Simulation summary

Ru (0001), bare, reaction Hf(NMe2)4 → C8H23HfN4* + H* (by C-H scission; Hf(NMe2)4 = tetrakis(dimethylamido)hafnium) at a full inhibitor layer of aniline (bound by aniline → C6H6N* + ½ H2; 1.9 per nm²), less one molecule per cell,, 1.57 nm² supercell, gas pressure 10 Pa
functional: transition-state theory on rev-vdW-DF2//r²SCAN+rVV10
remark: not checked against measurements; with estimated vibrations
Arrhenius activation energy of the surface reaction starting from the adsorbed state at 250 °C: 0.45 eV
log10[k(250 °C)/s⁻¹] for the adsorbed precursor state reacting: 8.7
log10 of the reverse rate constant in s⁻¹ at 250 °C: 3.2
log10 of the reactive uptake coefficient at 250 °C: 0.0

amorphous Al<sub>2</sub>O<sub>3</sub> with 7.2 OH per 100 Å² of surface, reaction O-H* + MoCl5 → O-MoCl4* + HCl at a full inhibitor layer of (dimethylamino)trimethylsilane (bound by SiMe3(NMe2) + H* → SiC3H9* + C2H7N; 2.7 per nm²), 1.11 nm² supercell, gas pressure 10 Pa
functional: transition-state theory on optB88-vdW//r²SCAN+rVV10
remark: not checked against measurements; one patch of a glass that a learned potential made; the slab has a lower form; with estimated vibrations
Arrhenius activation energy of the surface reaction starting from the adsorbed state at 400 °C: 1.12 eV
log10[k(400 °C)/s⁻¹] for the adsorbed precursor state reacting: 3.3
log10 of the reverse rate constant in s⁻¹ at 400 °C: 12.5
log10 of the reactive uptake coefficient at 400 °C: -7.7

Mo (110), bare, reaction [C4H10N]* + MoCl5 → Cl* + [C4H10N]MoCl4* at a full inhibitor layer of butylamine (bound by BuNH2 → C4H10N* + ½ H2; 5.9 per nm²), less one molecule per cell,, 1.54 nm² supercell, gas pressure 10 Pa
functional: transition-state theory on r²SCAN+rVV10
remark: not checked against measurements; from a constrained structure, not a true saddle; the adsorbed precursor is ionized, so this holds only at about one per cell; the top may be a constrained point on the way into the layer; with estimated vibrations
Arrhenius activation energy of the surface reaction starting from the adsorbed state at 400 °C: 0.43 eV
log10(ν / s⁻¹) of the reaction out of the adsorbed state at 400 °C: 12.2
log10[k(400 °C)/s⁻¹] for the adsorbed precursor state reacting: 9.0

amorphous SiO<sub>2</sub> with 4.1 OH per 100 Å² of surface, reaction Ru(PhEt)(Et-chd) → Ru(PhEt)* + Et-chd (with further changes of bonds; Ru(PhEt)(Et-chd) = (1-ethyl-1,4-cyclohexadiene)(ethylbenzene)ruthenium), 1.45 nm² supercell, gas pressure 10 Pa
functional: transition-state theory on optB88-vdW//r²SCAN+rVV10
remark: r2SCAN+rVV10 missed its lab check on sticking probabilities; a higher saddle may lie on the way; a lower path may exist; one patch of a glass that a learned potential made; other bonds change too; the adsorbed and transition states count from slightly different forms of the surface; the products lie above the transition state; the slab has a lower form
Arrhenius activation energy of the surface reaction starting from the adsorbed state at 250 °C: 1.38 eV
log10[k(250 °C)/s⁻¹] for the adsorbed precursor state reacting: -0.6

amorphous HfO<sub>2</sub> with 6.7 OH per 100 Å² of surface, reaction MoCl5 → MoCl4* + Cl* at a full inhibitor layer of bis(dimethylamino)dimethylsilane (bound by SiMe2(NMe2)2 + H* → SiC4H12N* + C2H7N; 1.7 per nm²), 1.19 nm² supercell, gas pressure 10 Pa
functional: transition-state theory on HSE06-D3(BJ)//r²SCAN+rVV10
remark: not checked against measurements; a higher saddle may lie on the way; an unconfirmed saddle; its electronic state is in doubt; one patch of a glass that a learned potential made; with estimated vibrations
Arrhenius activation energy of the surface reaction starting from the adsorbed state at 400 °C: 0.32 eV
log10[k(400 °C)/s⁻¹] for the adsorbed precursor state reacting: 8.8
log₁₀ of the forward reaction rate per surface site (s⁻¹) at 400 °C, back reaction ignored: 2.0

amorphous Si<sub>3</sub>N<sub>4</sub> with 4.3×10¹⁴ cm⁻² NH<sub>2</sub> and 4.3×10¹⁴ cm⁻² NH, reaction N-H* + HfCp2Me2 → N-Hf(C5H5)2Me* + CH4 (HfCp2Me2 = bis(cyclopentadienyl)dimethylhafnium), 1.16 nm² supercell, gas pressure 10 Pa
functional: transition-state theory on r²SCAN+rVV10
remark: this method missed its lab check on sticking probabilities; its edge-sharing tetrahedra may be unusually reactive; one patch of a glass that a learned potential made; the slab has a lower form
Arrhenius activation energy of the surface reaction starting from the adsorbed state at 250 °C: 0.86 eV
log10(ν / s⁻¹) of the reaction out of the adsorbed state at 250 °C: 10.8
log10[k(250 °C)/s⁻¹] for the adsorbed precursor state reacting: 2.5
log10 of the reverse rate constant in s⁻¹ at 250 °C: -8.9
log10 of the reactive uptake coefficient at 250 °C: -7.9

Cu<sub>2</sub>O(100) with a bridging OH density of 5.6 nm⁻², as a model of the native oxide on Cu, reaction O-H* + Hf(MeCp)2Me(OMe) → O-Hf(MeCp)2Me* + MeOH (Hf(MeCp)2Me(OMe) = methoxo(methyl)bis(methylcyclopentadienyl)hafnium), 1.43 nm² supercell, gas pressure 10 Pa
functional: transition-state theory on rev-vdW-DF2//r²SCAN+rVV10
remark: this method missed its lab check on sticking probabilities
Arrhenius activation energy of the surface reaction starting from the adsorbed state at 250 °C: 0.61 eV
log10[k(250 °C)/s⁻¹] for the adsorbed precursor state reacting: 5.4
log10 of the reverse rate constant in s⁻¹ at 250 °C: 10.9
log10 of the reactive uptake coefficient at 250 °C: -6.1

W (110), bare, reaction [C2H3O2]* + AlMe3 → Me* + [C2H3O2]AlMe2* (AlMe3 = trimethylaluminium) at a full inhibitor layer of acetic acid (bound by AcOH → C2H3O2* + ½ H2; 7.4 per nm²), 1.48 nm² supercell, gas pressure 10 Pa
functional: transition-state theory on rev-vdW-DF2//r²SCAN+rVV10
remark: not checked against measurements; from a constrained structure, not a true saddle; the top may be a constrained point on the way into the layer; with estimated vibrations
Arrhenius activation energy of the surface reaction starting from the adsorbed state at 250 °C: 2.85 eV
log10[k(250 °C)/s⁻¹] for the adsorbed precursor state reacting: -12.0
log10 of the reverse rate constant in s⁻¹ at 250 °C: 6.0
log₁₀ of the forward reaction rate per surface site (s⁻¹) at 250 °C, back reaction ignored: -16.5

amorphous TiO<sub>2</sub> with 4.1 OH per 100 Å² of surface, reaction O-H* + HfCl4 → O-HfCl3* + HCl at a full inhibitor layer of acetylacetone (enol) (bound by Hacac + OH* → C5H7O2* + H2O; 2.0 per nm²), less one molecule per cell,, 1.46 nm² supercell, gas pressure 10 Pa
functional: transition-state theory on ωB97M-V//r²SCAN+rVV10
remark: not checked against measurements; one patch of a glass that a learned potential made; with estimated vibrations
Arrhenius activation energy of the surface reaction starting from the adsorbed state at 250 °C: 0.95 eV
log10[k(250 °C)/s⁻¹] for the adsorbed precursor state reacting: 3.9
log10 of the reverse rate constant in s⁻¹ at 250 °C: 6.4
E<sub>a</sub> for desorption of the gaseous product (Arrhenius, 250 °C): 0.42 eV
base-10 logarithm of the product desorption rate constant in s⁻¹ at 250 °C: 11.7
log10 of the reactive uptake coefficient at 250 °C: 0.0

bare Si<sub>0.5</sub>Ge<sub>0.5</sub>(100) slab whose surface dimers are buckled with p(2×2) periodicity, reaction SiH2Cl2 → SiH2Cl* + Cl*, 1.22 nm² supercell, gas pressure 10 Pa
functional: transition-state theory on rev-vdW-DF2//r²SCAN+rVV10
remark: this method missed its lab check on sticking probabilities; a lower path may exist; a lower, reacted state exists; one random arrangement of the alloy
Arrhenius activation energy of the surface reaction starting from the adsorbed state at 250 °C: 0.20 eV
log10[k(250 °C)/s⁻¹] for the adsorbed precursor state reacting: 9.7
log10 of the reverse rate constant in s⁻¹ at 250 °C: -1.6
log₁₀ of the forward reaction rate per surface site (s⁻¹) at 250 °C, back reaction ignored: 1.3

H–Si(110) (every top-layer Si singly H-terminated), reaction PH2(tBu) → PH(tBu)* + H* (opening one of the surface's Si-Si bonds; PH2(tBu) = (tert-butyl)phosphine), 1.25 nm² supercell, gas pressure 10 Pa
functional: transition-state theory on rev-vdW-DF2//r²SCAN+rVV10
remark: this method missed its lab check on sticking probabilities
Arrhenius activation energy of the surface reaction starting from the adsorbed state at 250 °C: 1.49 eV
log10[k(250 °C)/s⁻¹] for the adsorbed precursor state reacting: -2.6
log10 of the reverse rate constant in s⁻¹ at 250 °C: 2.3
log₁₀ of the forward reaction rate per surface site (s⁻¹) at 250 °C, back reaction ignored: -12.2

Cu (111), bare, reaction Hf(OtBu)4 → C16H35HfO4* + H* (by C-H scission; Hf(OtBu)4 = tetrakis(tert-butoxo)hafnium) at a full inhibitor layer of acetylacetone (enol) (bound by Hacac → C5H7O2* + ½ H2; 2.7 per nm²), 1.48 nm² supercell, gas pressure 10 Pa
functional: transition-state theory on optB88-vdW//r²SCAN+rVV10
remark: not checked against measurements; the inhibitors move aside, over an unknown barrier; with estimated vibrations
Arrhenius activation energy of the surface reaction starting from the adsorbed state at 250 °C: 1.44 eV
log10[k(250 °C)/s⁻¹] for the adsorbed precursor state reacting: -2.3
log10 of the reverse rate constant in s⁻¹ at 250 °C: 4.8
log10 of the reactive uptake coefficient at 250 °C: -13.8